CsGaTe2 (I4/mcm) by r2SCAN+rVV10 => mean surface energy of the equilibrium shape 0.28 J/m², share of the equilibrium shape on its main form of face 42 %, flatness of the equilibrium shape 1, elongation of the equilibrium shape 1.22, sphericity of the equilibrium shape 0.96, formation energy of a 5 nm particle -0.782 eV per atom
Cs2Mg25Te26 (P-4m2) by r2SCAN+rVV10 => mean surface energy of the equilibrium shape 0.29 J/m², share of the equilibrium shape on its main form of face 57 %, flatness of the equilibrium shape 2.71, elongation of the equilibrium shape 1, sphericity of the equilibrium shape 0.72, formation energy of a 5 nm particle -0.933 eV per atom
orthorhombic LaScO3 (Pnma) by r²SCAN => mean surface energy of the equilibrium shape 1.28 J/m², share of the equilibrium shape on its main form of face 59 %, flatness of the equilibrium shape 1.02, elongation of the equilibrium shape 1.02, sphericity of the equilibrium shape 0.93, formation energy of a 5 nm particle -3.696 eV per atom
Zr3Pb2B4 (P-6m2) by r²SCAN => mean surface energy of the equilibrium shape 0.63 J/m², share of the equilibrium shape on its main form of face 76 %, flatness of the equilibrium shape 5.56, elongation of the equilibrium shape 1, formation energy of a 5 nm particle -0.590 eV per atom
NbPdTe5 (Cmcm) by r2SCAN+rVV10 => mean surface energy of the equilibrium shape 0.38 J/m², share of the equilibrium shape on its main form of face 54 %, flatness of the equilibrium shape 3.42, elongation of the equilibrium shape 1.04, sphericity of the equilibrium shape 0.73, formation energy of a 5 nm particle -0.307 eV per atom
CsNi16Al10Te2 (P4/mmm) by r²SCAN => mean surface energy of the equilibrium shape 0.61 J/m², share of the equilibrium shape on its main form of face 71 %, flatness of the equilibrium shape 4.93, elongation of the equilibrium shape 1, sphericity of the equilibrium shape 0.61, formation energy of a 5 nm particle -0.454 eV per atom
CdSnAs2 (cadmium tin arsenide) (Pbam) by r2SCAN+rVV10 => mean surface energy of the equilibrium shape 0.51 J/m², share of the equilibrium shape on its main form of face 39 %, flatness of the equilibrium shape 1.72, elongation of the equilibrium shape 1.02, sphericity of the equilibrium shape 0.88, formation energy of a 5 nm particle 0.000 eV per atom
La2TiO5 (Pnma) by r²SCAN => mean surface energy of the equilibrium shape 0.81 J/m², share of the equilibrium shape on its main form of face 59 %, flatness of the equilibrium shape 1.25, elongation of the equilibrium shape 1.3, sphericity of the equilibrium shape 0.87, formation energy of a 5 nm particle -3.571 eV per atom
TiVO4 (Cmmm) by r²SCAN => mean surface energy of the equilibrium shape 0.44 J/m², share of the equilibrium shape on its main form of face 48 %, flatness of the equilibrium shape 1.32, elongation of the equilibrium shape 3.02, sphericity of the equilibrium shape 0.72, formation energy of a 5 nm particle -2.893 eV per atom
NiRu2Os7Cu6Zn2H2 (P3m1) by r²SCAN => mean surface energy of the equilibrium shape 0.82 J/m², share of the equilibrium shape on its main form of face 77 %, flatness of the equilibrium shape 6.16, elongation of the equilibrium shape 1, sphericity of the equilibrium shape 0.55, formation energy of a 5 nm particle 0.171 eV per atom
MgAl2O4 (P213) by r²SCAN => mean surface energy of the equilibrium shape 1.28 J/m², share of the equilibrium shape on its main form of face 100 %, flatness of the equilibrium shape 1, elongation of the equilibrium shape 1, sphericity of the equilibrium shape 0.81, formation energy of a 5 nm particle -3.108 eV per atom; vs observed: MgAl2O4 (spinel, Fd-3m): mean surface energy 1.8 J/m² (surface enthalpy, average over faces, derived indirectly, oxide melt solution calorimetry)
Li3CuF6 (R-3) by r2SCAN+U => mean surface energy of the equilibrium shape 0.45 J/m², share of the equilibrium shape on its main form of face 55 %, flatness of the equilibrium shape 1, elongation of the equilibrium shape 1.11, formation energy of a 5 nm particle -2.534 eV per atom
CsTb7Ni4Cu12Si14Bi2 (P4/mmm) by r²SCAN => mean surface energy of the equilibrium shape 0.58 J/m², share of the equilibrium shape on its main form of face 74 %, flatness of the equilibrium shape 5.36, elongation of the equilibrium shape 1, sphericity of the equilibrium shape 0.60, formation energy of a 5 nm particle -0.511 eV per atom
V2Ge2C (P63/mmc) by r²SCAN => mean surface energy of the equilibrium shape 1.36 J/m², share of the equilibrium shape on its main form of face 57 %, flatness of the equilibrium shape 1.01, elongation of the equilibrium shape 1, sphericity of the equilibrium shape 0.88, formation energy of a 5 nm particle -0.203 eV per atom
Rb4NaIn2TaSe8 (P42/nmc) by r2SCAN+rVV10 => mean surface energy of the equilibrium shape 0.37 J/m², share of the equilibrium shape on its main form of face 33 %, flatness of the equilibrium shape 1, elongation of the equilibrium shape 1.61, sphericity of the equilibrium shape 0.92, formation energy of a 5 nm particle -1.095 eV per atom
Cu2Si2O5 (P21/c) by r2SCAN+U+rVV10 => mean surface energy of the equilibrium shape 0.55 J/m², share of the equilibrium shape on its main form of face 70 %, flatness of the equilibrium shape 4.64, elongation of the equilibrium shape 1.16, sphericity of the equilibrium shape 0.61, formation energy of a 5 nm particle -2.067 eV per atom
fergusonite lanthanum niobate (C2/c) by r²SCAN => mean surface energy of the equilibrium shape 0.94 J/m², share of the equilibrium shape on its main form of face 28 %, flatness of the equilibrium shape 1.39, elongation of the equilibrium shape 1.09, sphericity of the equilibrium shape 0.91, formation energy of a 5 nm particle -3.317 eV per atom
GaBO3 (C2/c) by r²SCAN (remark: with most of the surface rearranged) => mean surface energy of the equilibrium shape 0.57 J/m², share of the equilibrium shape on its main form of face 39 %, flatness of the equilibrium shape 1.68, elongation of the equilibrium shape 1.44, sphericity of the equilibrium shape 0.83, formation energy of a 5 nm particle -2.189 eV per atom
Ru3Ir (Pm-3m) by r²SCAN => mean surface energy of the equilibrium shape 2.81 J/m², flatness of the equilibrium shape 1, elongation of the equilibrium shape 1, sphericity of the equilibrium shape 0.92, formation energy of a 5 nm particle 0.338 eV per atom
Tl3SbTe3 (P213) by r2SCAN+rVV10 => mean surface energy of the equilibrium shape 0.32 J/m², share of the equilibrium shape on its main form of face 40 %, flatness of the equilibrium shape 1, elongation of the equilibrium shape 1, sphericity of the equilibrium shape 0.95, formation energy of a 5 nm particle -0.191 eV per atom
Ca2PbF6 (P-6) by r2SCAN+rVV10 => mean surface energy of the equilibrium shape 0.71 J/m², share of the equilibrium shape on its main form of face 44 %, flatness of the equilibrium shape 1, elongation of the equilibrium shape 1.04, sphericity of the equilibrium shape 0.95, formation energy of a 5 nm particle -3.623 eV per atom
CsEuF4 (Pnma) by r²SCAN (remark: with most of the surface rearranged) => mean surface energy of the equilibrium shape 0.37 J/m², share of the equilibrium shape on its main form of face 33 %, flatness of the equilibrium shape 1.03, elongation of the equilibrium shape 1.02, sphericity of the equilibrium shape 0.93, formation energy of a 5 nm particle -3.594 eV per atom
DyGaO3 (Pnma) by r²SCAN => mean surface energy of the equilibrium shape 1.50 J/m², share of the equilibrium shape on its main form of face 53 %, flatness of the equilibrium shape 1.01, elongation of the equilibrium shape 1.07, sphericity of the equilibrium shape 0.94, formation energy of a 5 nm particle -2.899 eV per atom
Rb2ZnSiSe4 (I-42m) by r2SCAN+rVV10 => mean surface energy of the equilibrium shape 0.35 J/m², share of the equilibrium shape on its main form of face 45 %, flatness of the equilibrium shape 1, elongation of the equilibrium shape 1.66, sphericity of the equilibrium shape 0.90, formation energy of a 5 nm particle -0.961 eV per atom
Li4UO5 (I4/m), face: (0 0 1) by r²SCAN => mean surface energy of the equilibrium shape 0.63 J/m², share of the equilibrium shape on its main form of face 66 %, flatness of the equilibrium shape 1, elongation of the equilibrium shape 1.12, sphericity of the equilibrium shape 0.83, formation energy of a 5 nm particle -2.655 eV per atom
Sr4GeO6 (R-3c) by r²SCAN => mean surface energy of the equilibrium shape 1.00 J/m², share of the equilibrium shape on its main form of face 29 %, flatness of the equilibrium shape 1, elongation of the equilibrium shape 1.21, sphericity of the equilibrium shape 0.96, formation energy of a 5 nm particle -2.624 eV per atom
Ti5Si3N (P63/mcm) by r²SCAN => mean surface energy of the equilibrium shape 2.22 J/m², share of the equilibrium shape on its main form of face 46 %, flatness of the equilibrium shape 1.11, elongation of the equilibrium shape 1, sphericity of the equilibrium shape 0.97, formation energy of a 5 nm particle -0.862 eV per atom
PrSbTe (P4/nmm), face: (0 0 1) by r²SCAN => mean surface energy of the equilibrium shape 0.47 J/m², share of the equilibrium shape on its main form of face 48 %, flatness of the equilibrium shape 1.63, elongation of the equilibrium shape 1, sphericity of the equilibrium shape 0.87, formation energy of a 5 nm particle -1.259 eV per atom
cubic antiperovskite Ba3SnO by r2SCAN+rVV10 => mean surface energy of the equilibrium shape 0.67 J/m², flatness of the equilibrium shape 1, elongation of the equilibrium shape 1, sphericity of the equilibrium shape 0.95, formation energy of a 5 nm particle -1.504 eV per atom
Zr3TlC2 (P63/mmc) by r²SCAN => mean surface energy of the equilibrium shape 1.89 J/m², share of the equilibrium shape on its main form of face 34 %, flatness of the equilibrium shape 1.04, elongation of the equilibrium shape 1, sphericity of the equilibrium shape 0.91, formation energy of a 5 nm particle -0.607 eV per atom
NaGdRu3Si3 (P4/nmm) by r²SCAN => mean surface energy of the equilibrium shape 0.58 J/m², share of the equilibrium shape on its main form of face 80 %, flatness of the equilibrium shape 7.65, elongation of the equilibrium shape 1, sphericity of the equilibrium shape 0.50, formation energy of a 5 nm particle -0.584 eV per atom
Ti10O19 (C2/m) by r²SCAN => mean surface energy of the equilibrium shape 0.76 J/m², share of the equilibrium shape on its main form of face 36 %, flatness of the equilibrium shape 1.12, elongation of the equilibrium shape 1.09, sphericity of the equilibrium shape 0.85, formation energy of a 5 nm particle -3.214 eV per atom